According to r²SCAN, InAs (F-43m) with Hg on 6.25% of the In sites (1.1×10²¹ cm⁻³) (periodic array of neutral dopants, at the undoped r2SCAN+rVV10 lattice) (remark: the same calculation in HSE06 missed its lab check) has a SOC correction to m*_opt for the undoped host with rigid bands filled to the same hole density of 20 %.

According to r²SCAN, InN (P63mc) with O on 6.25% of the N sites (2.0×10²¹ cm⁻³) (periodic array of neutral dopants, at the undoped r2SCAN lattice) (remark: the same calculation in HSE06 missed its lab check) has a relative change in optical effective mass due to spin-orbit coupling for the undoped host with rigid bands at the same electron density of 0.0 %.

According to r²SCAN, SiGe (F-43m) with 6.25% of the Si atoms replaced by Zn (1.5×10²¹ cm⁻³) (periodically doped ordered alloy, neutral impurities, r2SCAN cell parameters from before doping) (remark: the same calculation in HSE06 missed its lab check) has a SOC correction to m*_opt for the undoped host with rigid bands filled to the same hole density of 3 %.

According to r²SCAN, GaP (F-43m) with Mg replacing 1.56% of the Ga atoms (3.9×10²⁰ cm⁻³) (periodic arrangement of neutral dopant atoms, cell size and shape as in the undoped r2SCAN bulk) (remark: the same calculation in HSE06 missed its lab check) has a SOC correction to m*_opt for the undoped host with rigid bands filled to the same hole density of 7 %.

According to r²SCAN, c-BN:Se (F-43m) with Se_N on 3.12% of N sites, 2.7×10²¹ cm⁻³ (periodic arrangement of neutral dopant atoms, cell size and shape as in the undoped r2SCAN bulk) (remark: the same calculation in HSE06 missed its lab check) has a relative change in optical effective mass due to spin-orbit coupling for the undoped host with rigid bands at the same electron density of 0.0 %.